Computed values

ordered Sn0.5Si0.5SSe, two-dimensional (2D) nanosheet; DFT-PBE (remark: doubtful); conduction band minimum below the vacuum level 5.85 eV
AlBAs2, two-dimensional (2D) nanosheet; HSE06@PBE; conduction band minimum below the vacuum level 3.23 eV